compound; system; functional; remark; mean travel of the anions relative to the cations [Å]; effective charge of an anion over its travel [e]
Pca2₁ ZrO2 with Sc on 12.5% and Mo on 6.25% of the cation sites; stress-free, one quasi-random Zr26Sc4Mo2O64 cell, uniform polarization reversal with the polar and spacer layers swapping roles; r2SCAN+rVV10; -; 0.517; -1.96
wurtzite-type ZnO with sodium substituted on 25% and aluminum on 25% of the cation sites; stress-free, one quasi-random Zn24Na12Al12O48 cell, uniform polarization reversal through the layered hexagonal structure; r2SCAN+rVV10; -; 1.172; -2.01
Pca21 ZrO2 with N replacing 1.56% of the anions and F replacing 1.56% of the anions; stress-free, Zr32O62NF cell, uniform polarization reversal with oxygen crossing the cation planes, through Pbcm; r2SCAN+rVV10; -; 0.701; -1.99
polar Pca2₁ ZrO2 with cation-site Y and anion-site Cl fractions of 6.25% and 3.12% respectively; stress-free, one quasi-random Zr30Y2O62Cl2 cell, uniform polarization reversal with oxygen crossing the cation planes, through Pbcm; r2SCAN+rVV10; -; 0.675; -2.00
polar orthorhombic (Pca2_1) ZrO2, Sc on 6.25% of cation sites, compensating O vacancies on 1.56% of O sites, uncompensated O vacancies on 3.12% of O sites; stress-free, one quasi-random Zr30Sc2O61 cell, uniform polarization reversal with oxygen crossing the cation planes, through Pbcm; r2SCAN+rVV10; -; 0.728; -2.01
AlN (wurtzite), Zr content 6.25% of cation sites, compensating cation vacancies 2.08% of cation sites; (0001) film at -2% biaxial strain, one quasi-random Al44Zr3N48 cell, uniform polarization reversal through the layered hexagonal structure; r2SCAN+rVV10; -; 1.202; -2.94
Pca2₁ ZrO2 with Y on 6.25% and Nb on 6.25% of the cation sites; (001) film at +2% biaxial strain, one quasi-random Zr28Y2Nb2O64 cell, uniform polarization reversal with oxygen crossing the cation planes, through Pbcm; r2SCAN+rVV10; -; 0.749; -2.07
polar orthorhombic (Pca21) Hf0.5Zr0.5O2 with N on 1.56% of the anion sites and F on 1.56% of the anion sites; stress-free, one quasi-random Hf16Zr16O62NF cell, uniform polarization reversal with oxygen crossing the cation planes, through Pbcm; r2SCAN+rVV10; -; 0.698; -2.00
polar o-HfO2 with 12.5% of the cations replaced by La and 3.12% of the O sites left vacant as compensation; (001) film at 0% biaxial strain, one quasi-random Hf28La4O62 cell, uniform polarization reversal with oxygen crossing the cation planes, through Pbcm; r2SCAN+rVV10; includes an atom's hop to another site; 0.814; -2.01
Pca2₁ ZrO2 with La on 6.25% and Ta on 6.25% of the cation sites; (001) film at +2% biaxial strain, one quasi-random Zr28La2Ta2O64 cell, uniform polarization reversal with the polar and spacer layers swapping roles; r2SCAN+rVV10; -; 0.499; -1.89